optB88-vdW//r2SCAN+rVV10 run on amorphous Ta2O5 with 4.7 OH per nm², reaction Ru(EtCp)2 → Ru(EtCp)* + EtCp* (Ru(EtCp)2 = bis(ethylcyclopentadienyl)ruthenium), 1.27 nm² cell (remark: r2SCAN+rVV10 missed its lab check on barriers; a lower path may exist; one patch of a glass that a learned potential made; the slab has a lower form) finished: energy barrier with respect to the adsorbed state = 2.84 eV, energy of the transition state with respect to the separated reactants = 1.29 eV
PBEsol run on tetragonal (P42/nmc) phase of ZrO2 doped with Ga on 6.25% of cation sites, with 1.56% of the O sites vacant for charge compensation, relaxed lattice parameters and positions (zero stress), one Zr30Ga2O63 SQS, no configurational averaging (remark: the same calculation in r2SCAN+rVV10 missed its lab check) finished: ΔE relative to the polar Pca2_1 phase = -4.0 meV per formula unit